Simulation summary

With r2SCAN, we obtain for Sn diffusion along the fcc Rh Σ3[1-10](111) STGB (remark: this method missed its lab check) an E(substitutional Sn) − E(most stable Sn state there) of 0.00 eV and an energy of substitutional Sn paired with an Rh-site vacancy, relative to the lowest-energy Sn state there of 1.32 eV.
With RPBE, we obtain for diffusion of tin atoms through the body-centred cubic molybdenum lattice (remark: the same calculation in r2SCAN missed its lab check) an E(substitutional Sn) − E(most stable Sn state there) of 0.00 eV and an energy of substitutional Sn paired with an Mo-site vacancy, relative to the lowest-energy Sn state there of 2.13 eV.